Computed values

We ran r²SCAN on Ge3Se4O2 in P1 (+1.2% biaxial strain in the (010) plane) and found that its lowest optical phonon at the zone centre (negative if imaginary) is 46.99 cm⁻¹, its mean electronic relative permittivity is 6.327 and its long-wavelength refractive index (mean over directions) is 2.515.
We ran GGA-PBEsol on CuCo2Nb in Fm-3m (-0.75% biaxial strain in the (001) plane) and found that its lowest optical phonon at the zone centre (negative if imaginary) is 206.6 cm⁻¹.
When Mo4Nb3Ta in Pmmm (-0.8% uniaxial strain along [010]) is calculated with r²SCAN, the lowest optical phonon at the zone centre (negative if imaginary) is 87.61 cm⁻¹.
We ran PET-OMAD-S (machine-learned potential) on Zr2AlIn in Pmmm and found that its lowest optical phonon at the zone centre (negative if imaginary) is 103.0 cm⁻¹.
We ran r²SCAN on Al6NiCo3Ti2 in I4mm and found that its lowest optical phonon at the zone centre (negative if imaginary) is 156.2 cm⁻¹.
We ran HSE on PtCu2Al in F-43m and found that its lowest optical phonon at the zone centre (negative if imaginary) is 128.4 cm⁻¹.
When YScIn2N4 in C2/m (+2.4% biaxial strain in the (001) plane, other dimensions held) is calculated with r²SCAN, the lowest optical phonon at the zone centre (negative if imaginary) is 88.98 cm⁻¹, the mean electronic relative permittivity is 8.368 and the long-wavelength refractive index (mean over directions) is 2.893.
When LaYV2O8 in I-4m2 (at 3 GPa) is calculated with r²SCAN, the lowest optical phonon at the zone centre (negative if imaginary) is 52.32 cm⁻¹, the mean electronic relative permittivity is 3.996, the long-wavelength refractive index (mean over directions) is 1.999 and the birefringence (extraordinary less ordinary index) is 0.189.
We ran LDA on α-krypton(II) fluoride (at 8 GPa) and found that its lowest optical phonon at the zone centre (negative if imaginary) is 229.6 cm⁻¹.
When AgCuSrBa in F-43m is calculated with GGA-PBEsol, the lowest optical phonon at the zone centre (negative if imaginary) is 54.84 cm⁻¹, the electron-phonon coupling constant λ is 0.478 and the electrons' mean free path at 300 K is 5.049 nm.
We ran r²SCAN on Sr6GeO8 in Fm-3m and found that its lowest optical phonon at the zone centre (negative if imaginary) is 74.17 cm⁻¹, its mean lattice thermal conductivity at 300 K is 4.644 W/(m K) and its mean lattice thermal conductivity at 300 K with a single isotope of each element is 4.656 W/(m K).
When FrGe2F5 in I4/mmm is calculated with HSE, the lowest optical phonon at the zone centre (negative if imaginary) is -332.9 cm⁻¹.
When TaRuPt4 in F-43m is calculated with GGA-PBEsol, the lowest optical phonon at the zone centre (negative if imaginary) is -72.71 cm⁻¹.
When MgCdSSe in P3m1 is calculated with r²SCAN, the lowest optical phonon at the zone centre (negative if imaginary) is 25.85 cm⁻¹, the mean electronic relative permittivity is 4.839 and the long-wavelength refractive index (mean over directions) is 2.200.
We ran vdW-DF-C09 on theta-Al2Cu in I4/mcm and found that its lowest optical phonon at the zone centre (negative if imaginary) is 140.0 cm⁻¹.
When BeZn2S3 in Imm2 is calculated with PET-MAD-S 1.6 (machine-learned potential), the lowest optical phonon at the zone centre (negative if imaginary) is 97.73 cm⁻¹.
When Al3CuNi2 in P-3m1 (on the lattice of Pd2CuAl3) is calculated with GGA-PBEsol, the lowest optical phonon at the zone centre (negative if imaginary) is 75.66 cm⁻¹.
When Hg2Cd3S2Te3 in Imm2 is calculated with Stillinger-Weber (force field), the lowest optical phonon at the zone centre (negative if imaginary) is 40.30 cm⁻¹.
We ran HSE on Cu2HgTiS4 in I-42m and found that its lowest optical phonon at the zone centre (negative if imaginary) is 45.16 cm⁻¹.
We ran PET-OMat-S (machine-learned potential) on Al3ZnFeMn in I4/mmm (remark: doubtful: it relaxed to a cell whose proportions differ from the given one's by over 8%) and found that its lowest optical phonon at the zone centre (negative if imaginary) is 100.6 cm⁻¹.
When Li2CsP in R-3m is calculated with PBEsol+D3(BJ), the lowest optical phonon at the zone centre (negative if imaginary) is 50.42 cm⁻¹.
When NaIO3 in P63 is calculated with GGA-PBEsol, the lowest optical phonon at the zone centre (negative if imaginary) is 83.89 cm⁻¹, the mean lattice thermal conductivity at 300 K is 1.459 W/(m K), the lattice thermal conductivity across the c axis at 300 K is 1.488 W/(m K) and the mean lattice thermal conductivity at 300 K with a single isotope of each element is 1.460 W/(m K).
We ran GGA-PBEsol on Ta3Ru4Cu in Pmmm (+4.5% uniaxial strain along [001]) and found that its lowest optical phonon at the zone centre (negative if imaginary) is 71.61 cm⁻¹.
When VTi2Si3 in Amm2 (+1.6% biaxial strain in the (100) plane, other dimensions held) is calculated with r²SCAN, the lowest optical phonon at the zone centre (negative if imaginary) is 149.6 cm⁻¹.